Calculated properties

When a sheet of CuCl₂ (copper(II) chloride) (-2.4% in-plane uniaxial strain perpendicular to the shortest lattice vector) is calculated with HSE03 (remark: doubtful: this k-mesh is coarse for a metal), the ionization potential (IP) is 7.8 eV.

We ran LDA on a sheet of W₂MoS₆ and found that its ionization potential (IP) is 6.1 eV.

When a sheet of HfSn₂S₆ is calculated with PBEsol, the ionization potential (IP) is 6.6 eV.

When a sheet of ScGeBiTe₄ (isotropic in-plane strain of +1.5%) is calculated with HSE06 (remark: doubtful), the ionization potential (IP) is 6.3 eV.